At the r²SCAN level, neutral Va_As (site 5 of 6) in rhombohedral Al₇As₆Sb in R3m, rhombohedral (42-atom cell, from the pure elements) shows a formation energy E_f of 4.62 eV. According to r²SCAN, neutral Va_P (next to 2 Al and 2 In) in orthorhombic In₄AlP₃As₂ in Imm2, orthorhombic (30-atom cell, from the pure elements) has a formation energy E_f of 3.54 eV. At the PBEsol level, neutral Va_Nb (12-fold site) in tetragonal Nb₃VRu₄ in P4/mmm, tetragonal (32-atom cell, from the pure elements) shows a formation energy E_f of 2.03 eV. At the MACE-MPA-0 (machine-learned potential) level, neutral Va_In in tetragonal InBi₃Te₄ in I4/mmm, tetragonal (40-atom cell, from the pure elements) shows a formation energy E_f of 0.04 eV. According to PBEsol, a neutral Hf-on-In antisite in Hf2InN in P63/mmc (32-atom cell, from the pure elements) has a formation energy E_f of 0.85 eV. According to PET-OMat-S (machine-learned potential), a neutral H interstitial in Fe4CoNi3B4 in Amm2 (36-atom cell, from the pure elements) has a formation energy E_f of 0.45 eV. At the HSE06 level, neutral Va_Bi in trigonal Zr₆TiBi₂ in P31m, trigonal (27-atom cell, from the pure elements) (remark: doubtful: it includes the strain energy of another functional's geometry) shows a formation energy E_f of 3.71 eV. According to PET-OMat-S (machine-learned potential), neutral Va_Rh (next to 12 Rh) in hexagonal Rh₃Cu in P6̄m2, hexagonal (36-atom cell, Cu-rich) has a formation energy E_f of 1.49 eV. At the MACE-MPA-0+D3(BJ) (machine-learned potential) level, neutral Va_S (site 3 of 3) in hexagonal Gd₃CuSnS₇ in P6₃, hexagonal (24-atom cell, from the pure elements) shows a formation energy E_f of 3.85 eV. According to PBEsol, neutral Va_Y in hexagonal Y₃Rh₃In₂ in P6₃/mcm, hexagonal (32-atom cell, from the pure elements) has a formation energy E_f of 3.44 eV. According to r²SCAN, neutral antisite Y on the Ra sublattice in Ra2YOsO6 in I4/mmm (40-atom cell, μi = μi(pure element)) (remark: not the ground state) has a formation energy E_f of 0.78 eV. According to r²SCAN, neutral Va_Ni in tetragonal Fe₄CoPd₂Ni in P4/mmm, tetragonal (32-atom cell, from the pure elements) has a formation energy E_f of 1.80 eV. According to rev-vdW-DF2, neutral Va_Ti (next to 2 C and 4 N) in orthorhombic HfTi₃C₂N₂ in Pmmm, orthorhombic (32-atom cell, from the pure elements) (remark: doubtful: it includes the strain energy of another functional's geometry) has a formation energy E_f of 5.33 eV. At the r2SCAN+SOC level, neutral Va_Ta (site 3 of 3) in orthorhombic Ta₃W₂N₅ in Amm2, orthorhombic (50-atom cell, from the pure elements) (remark: doubtful: it includes the strain energy of another functional's geometry) shows a formation energy E_f of 0.76 eV. At the PBEsol level, neutral Va_Pt (site 3 of 4) in tetragonal Ti₂Pt₉In in P4/mmm, tetragonal (24-atom cell, from the pure elements) shows a formation energy E_f of 2.36 eV. According to vdW-DF2, a neutral P vacancy in LiMnPO4 in Cmcm (28-atom cell, from the pure elements) (remark: not the ground state; doubtful: it includes the strain energy of another functional's geometry) has a formation energy E_f of 5.23 eV.